Calculated properties

Calculations on GeSi₄ in R3̄m (+1.5% strain along the [11̄00] axis, no transverse cell relaxation) with PBE yield an energy relative to the unstrained structure of 2.493 meV/atom and a uniaxial stress σ (positive in tension) of 2.545 GPa.
Calculations on gamma-AgI (under biaxial strain of +1.5% in the (001) plane) with GFN1-xTB (tight binding) yield an energy relative to the unstrained structure of 1.514 meV/atom and a direction-averaged in-plane stress σip (positive for tension) of 0.456 GPa.
Calculations on CuNbO₃ in R3̄c (under uniaxial strain of -2% in the [112̄0] direction) with SevenNet-l3i5 (machine-learned potential) yield an energy relative to the unstrained structure of 1.852 meV/atom and a uniaxial stress σ (positive in tension) of -2.543 GPa.
Calculations on Sc₄HfZrO₁₀ in Amm2 ((001) biaxial strain, ε∥ = -1.5%, ε⊥ = 0) with MACE-MPA-0+D3(BJ) (machine-learned potential) yield an energy relative to the unstrained structure of 7.426 meV/atom and a direction-averaged in-plane stress σip (positive for tension) of -5.971 GPa.